With HSE06, we obtain for Zr on Sm's site in CsSm(CO3)2 in C2/c (remark: 4f levels left out) a donor level (+/0) above Ev of 4.30 eV and a donor level (+/0) below Ec of 1.74 eV.
With r2SCAN with HSE06 band edges, we obtain for a H monovacancy in K2Sn(NH2)6 in R-3 (18f (0.04, 0.76, 0.3)) a zero-phonon line for hole capture in charge state -1 of 2.72 eV, a Franck–Condon shift for hole capture at charge -1 of 0.85 eV, an average phonon energy for hole capture in charge state -1 of 60 meV, a lower-bound Huang-Rhys factor for capture of a hole by the defect with charge -1 of 14.3, a crossing-point barrier for nonradiative multiphonon hole capture by the center in charge state -1 of 1.02 eV and a PL peak position for radiative hole capture by the -1 charge state of 1.87 eV.
With r2SCAN+rVV10, we obtain for NiCoMnSe3 in P2_1/m an energy cost of exfoliation per unit area (ΔE_exf) of 23.2 meV Å⁻², an exfoliation energy E_exf of 73 meV/atom, a monolayer density of states at the Fermi level of 0.34 per eV per atom, a monolayer WF of 5.12 eV and a net magnetic moment of the monolayer of 0.38 μB per formula unit.
With r2SCAN with HSE06 band edges, we obtain for a K substitutional on Ba in Ba3ZnPtO6 in R-3c (remark: further charges may be stable) a zero-phonon line for electron capture in charge state 0 of 3.68 eV, a Franck–Condon shift for electron capture at charge 0 of 0.60 eV, a mean phonon energy Eph for capture of an electron by the 0 charge state of 64 meV, a lower bound to the Huang-Rhys S factor for electron capture at a centre in charge state 0 of 9.3, a classical CC-diagram barrier to nonradiative electron trapping by a defect of charge 0 of 3.99 eV and a luminescence peak if a centre of charge 0 captures an electron radiatively of 3.09 eV.
Calculations on a (111)-oriented YRuGa3 surface in Pm-3m (terminated by half a layer of Y over 3 Ga) with r²SCAN yield a specific surface energy of 1.56 J/m^2.
Calculations on a Sr substitutional on Ag in YAgSe2 in P2_12_12_1 with HSE06 yield a donor level (+/0) above Ev of 2.01 eV and a donor level (+/0) below Ec of 0.05 eV.
With r2SCAN with HSE06 band edges, we obtain for a N substitutional on O in praseodymium indate in Pnma (8d: 0.2, 0.56, 0.69) (remark: further charges may be stable) a zero-phonon line for electron capture in charge state 0 of 2.26 eV, a Franck–Condon shift for electron capture at charge 0 of 0.98 eV, a mean phonon energy Eph for capture of an electron by the 0 charge state of 46 meV, a lower bound to the Huang-Rhys S factor for electron capture at a centre in charge state 0 of 21.1, a classical CC-diagram barrier to nonradiative electron trapping by a defect of charge 0 of 0.42 eV and a luminescence peak if a centre of charge 0 captures an electron radiatively of 1.28 eV.
Calculations on a (0001)-oriented hexagonal sodium phosphide surface in P6_3/mmc (terminated by Na over NaP, from the bulk band edges) with r²SCAN yield an EA of 1.76 eV.
With r²SCAN, we obtain for the complex formed by a Sb monovacancy and a Te substitutional on Sb in cubic gallium antimonide (remark: the host may rearrange around Te_Sb–v_Sb(+2); Te_Sb–v_Sb can rearrange into a lower defect; v_Sb can rearrange into a lower defect) a pairing energy (Te_Sb• + V_Sb• -> (Te_Sb-V_Sb)••, > 0 is attractive) of 0.02 eV.
With r2SCAN with HSE06 band edges, we obtain for a C monovacancy in hexagonal Al4SiC4 (2b position, fractional coordinates 1/3, 2/3, 0.98) (remark: further charges may be stable) an emission FWHM at 300 K for hole capture in charge state +1 of 0.43 eV.
With r²SCAN, we obtain for a (101)-oriented Nd10Au3As8O10 surface in I4/m (terminated by Au over Nd) a workfunction of 3.26 eV.
With r²SCAN, we obtain for a (0001)-oriented α-aluminium fluoride surface in R-3c (terminated by half a layer of F over Al, from the bulk band edges) an E_vac − E_VBM of 13.15 eV.